Task: estimate the r²SCAN result for As4 Ca5 P4 (C2/m, No. 12).
Answer: lattice constant a 7.038 Å, lattice constant b 12.19 Å and lattice constant c 7.626 Å

Task: estimate the GGA-PBEsol result for substitutional Zr on the Co site (site 1 of 2) in C14 TaCo2 (P63/mmc, No. 194) (1 in 24).
Answer: density of states within about 0.4 eV of the Fermi level 1.337 states/eV per atom, spin polarisation near the Fermi level -4.07 % and largest spin moment on one atom 0.725 μB

Q: What does GGA-PBEsol give for the (100) surface of LaHf2Ir2 (I4/mmm) (4.5 Å film)?
A: The work function is 3.64 eV.

Q: What does GGA-PBEsol give for the Al4 V2 Y1 (101) surface (I4/mmm, No. 139) (12.3 Å film)?
A: The work function is 4.53 eV.